Simulation summary

rVV10 predicts that NbMn2S6 (space group C2/m) (remark: without LO-TO splitting) has a maximum zone-center phonon frequency (no LO-TO splitting) of 360 1/cm.

MACE-MPA-0 (machine-learned potential) predicts that Hf2FeCo (space group P4/mmm) (remark: without LO-TO splitting) has a maximum zone-center phonon frequency (no LO-TO splitting) of 195 1/cm.

PBEsol predicts that Na3SbTe4 (space group I-43m) (remark: without LO-TO splitting) has a maximum zone-center phonon frequency (no LO-TO splitting) of 186 1/cm.

r2SCAN gives BiCaBa (space group P4/nmm, #129) (remark: without LO-TO splitting) a maximum zone-center phonon frequency (no LO-TO splitting) of 191 1/cm.

SevenNet-0 (machine-learned potential) gives Sn₂Pt₅Ag₅ (space group Pmmm, #47) (remark: without LO-TO splitting) a maximum zone-center phonon frequency (no LO-TO splitting) of 150 1/cm.

r2SCAN predicts that Ag2AuIn4 (space group C2/m) (remark: without LO-TO splitting) has a maximum zone-center phonon frequency (no LO-TO splitting) of 156 1/cm.

PET-MAD-S 1.6 (machine-learned potential) predicts that W₄TaZrV₂Si₄ (space group Amm2, #38) (remark: without LO-TO splitting) has a maximum zone-center phonon frequency (no LO-TO splitting) of 463 1/cm.

PET-MAD-S 1.6 (machine-learned potential) predicts that In₅AgY₆ (space group Cmmm, #65) (remark: without LO-TO splitting) has a maximum zone-center phonon frequency (no LO-TO splitting) of 171 1/cm.

PET-OMat-S (machine-learned potential) gives Pd₂Ti₅ (space group I4/mmm, #139) (remark: without LO-TO splitting) a maximum zone-center phonon frequency (no LO-TO splitting) of 270 1/cm.

SevenNet-0 (machine-learned potential) predicts that PtCoRuTa (space group Pmmm, #47) (remark: without LO-TO splitting) has a maximum zone-center phonon frequency (no LO-TO splitting) of 193 1/cm.

PBEsol gives TaHfYO₆ (space group P3̄1c, #163) (remark: without LO-TO splitting) a maximum zone-center phonon frequency (no LO-TO splitting) of 736 1/cm.

PET-OMat-S (machine-learned potential) gives NiPu₂ (space group P6̄2m, #189) (remark: not the ground state; without LO-TO splitting) a maximum zone-center phonon frequency (no LO-TO splitting) of 160 1/cm.

WC gives NiAlPb (space group F-43m) (remark: without LO-TO splitting) a maximum zone-center phonon frequency (no LO-TO splitting) of 221 1/cm.

PBEsol gives AuYO₂ (space group P6₃/mmc, #194) (uniaxial strain ∥ [112̄0]: -3%) (remark: without LO-TO splitting) a maximum zone-center phonon frequency (no LO-TO splitting) of 687 1/cm.

PBEsol predicts that GaBiAg₂S₄ (space group I4̄2m, #121) (remark: without LO-TO splitting) has a maximum zone-center phonon frequency (no LO-TO splitting) of 321 1/cm.

LC-ωPBE gives SnTi₂Ba₂O₈ (space group C2/m, #12) (remark: without LO-TO splitting) a maximum zone-center phonon frequency (no LO-TO splitting) of 701 1/cm.

PET-OMat-S (machine-learned potential) gives Mn6S3SeTe2 (space group Cm) (remark: without LO-TO splitting) a maximum zone-center phonon frequency (no LO-TO splitting) of 269 1/cm.

MACE-MPA-0 (machine-learned potential) predicts that Fe₂VTiTa₄ (space group P4/mmm, #123) (remark: without LO-TO splitting) has a maximum zone-center phonon frequency (no LO-TO splitting) of 253 1/cm.

r2SCAN+D3(BJ) gives C₇H₅IO₂ (space group P2₁, #4) (at 1.5 gigapascals) (remark: without LO-TO splitting) a maximum zone-center phonon frequency (no LO-TO splitting) of 3217 1/cm.

r2SCAN gives LaGaO (space group P4/nmm) (remark: without LO-TO splitting) a maximum zone-center phonon frequency (no LO-TO splitting) of 453 1/cm.

MACE-MPA-0 (machine-learned potential) gives Pb₃Mg₃Se₂Te₄ (space group P3m1, #156) (remark: without LO-TO splitting) a maximum zone-center phonon frequency (no LO-TO splitting) of 268 1/cm.

PET-OMAD-S (machine-learned potential) predicts that W₃As₄ (space group I4/mmm, #139) (remark: without LO-TO splitting) has a maximum zone-center phonon frequency (no LO-TO splitting) of 257 1/cm.

rVV10 gives MnIrO4 (space group P21) (remark: without LO-TO splitting) a maximum zone-center phonon frequency (no LO-TO splitting) of 542 1/cm.

r2SCAN predicts that Pt6NiBi (space group P4/mmm) (remark: doubtful; without LO-TO splitting) has a maximum zone-center phonon frequency (no LO-TO splitting) of 183 1/cm.

PBEsol gives KCsH₂I₄ (space group I422, #97) (remark: without LO-TO splitting) a maximum zone-center phonon frequency (no LO-TO splitting) of 903 1/cm.

PBEsol predicts that Bi₂K₆SC₄O₁₆ (space group Fd3̄, #203) (remark: without LO-TO splitting) has a maximum zone-center phonon frequency (no LO-TO splitting) of 1346 1/cm.

LDA gives K2CdSn (space group Cmcm) (remark: without LO-TO splitting) a maximum zone-center phonon frequency (no LO-TO splitting) of 201 1/cm.

rVV10 predicts that Ti4Te3SeH4I4 (space group R3m) (remark: without LO-TO splitting) has a maximum zone-center phonon frequency (no LO-TO splitting) of 889 1/cm.

MACE-MPA-0 (machine-learned potential) predicts that AuAgPd6In4 (space group P3m1) (remark: without LO-TO splitting) has a maximum zone-center phonon frequency (no LO-TO splitting) of 170 1/cm.

MACE-MPA-0 (machine-learned potential) predicts that CdAl2O4 (space group P-42m) (remark: without LO-TO splitting) has a maximum zone-center phonon frequency (no LO-TO splitting) of 693 1/cm.

SevenNet-0 (machine-learned potential) predicts that Sn₂NiCu₄Ag (space group Pm, #6) (remark: without LO-TO splitting) has a maximum zone-center phonon frequency (no LO-TO splitting) of 211 1/cm.

PBEsol gives GaIrLaSi (space group Cmcm, #63) (remark: without LO-TO splitting) a maximum zone-center phonon frequency (no LO-TO splitting) of 331 1/cm.